First-principles data

When SbP (antimony monophosphide) in R3m is calculated with r2SCAN, the width of the hyperbolic range of photon energy is 0.00 eV, the chroma C* is 3, the lightness L* is 82, the redness a* is 1, the yellowness b* is -3 and the least plasma energy over polarisations is 1.92 eV. We ran scattering in proportion to the density of states in r2SCAN with spin-orbit coupling on CaSiH6 in R-3m (temperature: 600, doping: 21) and found that its Seebeck coefficient with 10²¹ holes per cm³ at 600 K, with scattering in proportion to the density of states is 81 μV/K. When 1T-CNb2S2 is calculated with linear response in PBEsol, the electron-phonon coupling λ is 0.46. When MgPt2Sn2 in P-4m2 is calculated with PBEsol, the calculated band gap is 0.0 eV. When GaILa2Zn in P-6m2 is calculated with PBEsol, the phonon-limited resistivity at 300 K along the best direction is 92.00 μΩ cm, the ratio of the highest to the lowest resistivity by direction is 1.69 and the resistivity at 300 K of a square wire 8 nm wide is 105.6 μΩ cm. We ran phonons alone in r2SCAN, at 300 K on Mg4SbSr in Cmcm and found that its mean free path of electrons at 300 K in r2SCAN is 12.1 nm. When AsNO7Te in P3 is calculated with r2SCAN+D4, the formation energy is -0.8 eV per atom. We ran PBEsol on LiBaAl3 in I4mm and found that its density is 3.22 g/cm³ and its states at Fermi level is 0.51 per eV per atom.